Q: What does PBEsol give for a neutral Ir-on-Ga antisite in MnRuIrGa (R3m) (pure-element reservoirs, 32-atom supercell)?
A: The energy of formation is 2.46 eV.

Task: estimate the r²SCAN result for a neutral Co-on-S antisite (3-fold site) in Co4InS8 (F-43m) (pure-element reservoirs, 26-atom supercell).
Answer: energy of formation 2.35 eV

Q: What does HSE06 give for a neutral Ga vacancy defect (site 6 of 6) in Ga6AlAs6Sb (R3m) (pure-element reservoirs, 42-atom supercell) (remark: doubtful: it includes the strain energy of another functional's geometry)?
A: The energy of formation is 2.64 eV.

Task: estimate the r²SCAN+D3(BJ) result for a neutral Hf-on-K antisite in K2HfPoO6 (Fm-3m) (30-atom cell, from the pure elements).
Answer: energy of formation -1.86 eV

Q: What does HSE06 give for a neutral S vacancy defect in Sc3S2 (R-3m) (35-site supercell, μ_Sc at the Sc-rich limit) (remark: doubtful: it includes the strain energy of another functional's geometry)?
A: The energy of formation is 0.21 eV.

Q: What does PBEsol give for the neutral La self-interstitial in Ba2La2ZnW2O12 (R-3) (pure-element reservoirs, 38-atom supercell)?
A: The energy of formation is 2.36 eV.

Q: What does PBEsol give for a neutral H interstitial in LaPbSbO6 (P312) (27-atom cell, from the pure elements)?
A: The energy of formation is -0.22 eV.

Q: What does r²SCAN+D3(BJ) give for a neutral Zn vacancy defect (9-fold site) in MgScZn3 (P2_1/m) (pure-element reservoirs, 40-atom supercell) (remark: doubtful: it includes the strain energy of another functional's geometry)?
A: The energy of formation is 1.26 eV.